Calculated properties

H(ads) on Ru(10-11); rev-vdW-DF2; net charge of the adsorbed species by Bader analysis -0.26 e; change in work function due to adsorption of one adsorbate per 0.93 nm² 0.01 eV; top harmonic vibrational frequency of the adsorbed species 1157 cm⁻¹
H2S adsorbed on Si(111), with one Cl on each top Si atom, coverage 0.87 per nm², intact; r2SCAN+rVV10; net charge of the adsorbed species by Bader partitioning 0.01 e; ΔE_vac on adsorption 0.31 eV
MoCl adsorbed on the Mo (321) facet; rev-vdW-DF2 (remark: some starts fell apart, so it may be short-lived); net charge of the adsorbed species by Bader analysis -0.54 e; change in work function due to adsorption of one adsorbate per 1.11 nm² 0.01 eV; top harmonic vibrational frequency of the adsorbed species 248 cm⁻¹
Ir(211) with adsorbed cyclo-CCCH2CHCCCHCH2; rev-vdW-DF2; net charge of the adsorbed species by Bader analysis -0.72 e; change in work function due to adsorption of one adsorbate per 1.09 nm² -0.70 eV; top harmonic vibrational frequency of the adsorbed species 2983 cm⁻¹
CO2 adsorbed on TiN(111), with a full layer of NH in the places of the next N, coverage 1.08 per nm², intact; r2SCAN+rVV10 (remark: an idealized termination; at best metastable, as a reacted form is lower in r2SCAN+rVV10); net charge of the adsorbed species by Bader partitioning -0.02 e; adsorption-induced work function change 0.03 eV
adsorbed atomic hydrogen on the pristine β-Si3N4(10-10) surface, surface concentration 0.76E14 cm-2; r2SCAN+rVV10; net charge of the adsorbed species by Bader partitioning -0.70 e; ΔE_vac on adsorption -0.32 eV; adsorbate spin magnetic moment from Hirshfeld partitioning (absolute value) 0.00 Bohr magnetons
CHCNH adsorbed on the Rh (111) facet; rev-vdW-DF2; net charge of the adsorbed species by Bader analysis -0.44 e; change in work function due to adsorption of one adsorbate per 1.01 nm² -0.49 eV; top harmonic vibrational frequency of the adsorbed species 3330 cm⁻¹
HfCl4 adsorbed on bare α-MoO3(010), coverage 0.77 per nm², intact; r2SCAN+rVV10; net charge of the adsorbed species by Bader partitioning 0.06 e; ΔE_vac on adsorption 0.52 eV
CH2C(O)CHC(CH)O adsorbed on the Co (0001) facet; rev-vdW-DF2; net charge of the adsorbed species by Bader analysis -1.70 e; change in work function due to adsorption of one adsorbate per 0.85 nm² -0.51 eV; top harmonic vibrational frequency of the adsorbed species 3037 cm⁻¹
HCl adsorbed on the hydroxylated monoclinic HfO2 (001) surface (7.6 bridging OH/nm²), molecularly adsorbed at 0.95 per nm²; r2SCAN+rVV10 (remark: at best metastable, as a reacted form is lower in r2SCAN+rVV10); net charge of the adsorbed species by Bader partitioning -0.04 e; ΔE_vac on adsorption 0.28 eV
SiH2Me2 adsorbed on hydroxylated α-Al2O3(0001), with 15.3 bridging OH per nm², molecularly adsorbed at 0.73 per nm²; r2SCAN+rVV10; net charge of the adsorbed species by Bader partitioning 0.01 e; ΔE_vac on adsorption 0.14 eV
CHCCHC adsorbed on the Ni (111) facet; rev-vdW-DF2; net charge of the adsorbed species by Bader analysis -0.92 e; change in work function due to adsorption of one adsorbate per 0.85 nm² -0.57 eV; top harmonic vibrational frequency of the adsorbed species 3033 cm⁻¹
TiCl4* on m-ZrO2(001) fluorinated with 7.5 bridging F per nm², molecularly adsorbed at 0.93 per nm²; r2SCAN+rVV10; net charge of the adsorbed species by Bader partitioning -0.05 e; ΔE_vac on adsorption 0.44 eV
surface-bound SiH3SiH2SiH2 on silicon-terminated tetragonal MoSi2(112); rev-vdW-DF2; net charge of the adsorbed species by Bader analysis 0.00 e; change in work function due to adsorption of one adsorbate per 1.24 nm² 0.04 eV; top harmonic vibrational frequency of the adsorbed species 2139 cm⁻¹
BuPO3H2 adsorbed on bare monoclinic WO3(001), molecularly adsorbed at 0.92 per nm²; r2SCAN+rVV10; net charge of the adsorbed species by Bader partitioning 0.11 e; ΔE_vac on adsorption -0.80 eV
Si-terminated NiSi2(111) with an adsorbed N atom; rev-vdW-DF2; net charge of the adsorbed species by Bader analysis -1.83 e; change in work function due to adsorption of one adsorbate per 1.15 nm² 0.20 eV; top harmonic vibrational frequency of the adsorbed species 625 cm⁻¹